Calculated properties

| crystal | case | method | remark | E_up − E_down per unit area [J m⁻²] |
|---|---|---|---|---|
| a shorted capacitor of polar (Pca21) ZrO2 (111) between Ru(0001) electrodes | 6 cation planes thick, hcp Ru strained to fit the film, abrupt single-domain model, polarization counted from cubic fluorite, with 1/2 O removed and 1/2 F added for each outermost cation at its top interface | PBEsol with a finer k-mesh on r2SCAN+rVV10 geometries | not checked against measurements | -0.14 |
| RuAl/Hf0.5Zr0.5O2/RuAl capacitor (polar Pca2_1 (001) film, (110) electrodes, short-circuited) | 8 cation planes thick, ordered alloy, CsCl-type RuAl strained to fit the film, abrupt single-domain model, polarization counted from cubic fluorite, with 1 O added for each outermost cation at its top interface | spin-polarized r2SCAN+rVV10 on geometries relaxed without spin | not checked against measurements; an electrode reconstructed | -0.29 |